First-principles data

Q: What does r2SCAN give for Hf substituting for Ta in Ta2RhAl3 [P63/mmc] (1 in 12)?
A: The lattice constant a is 5.154 Å, the lattice constant c is 7.993 Å, the mean distance from the doped site to its 16 nearest neighbours is 3.024 Å and the change in volume per atom is 0.767 %.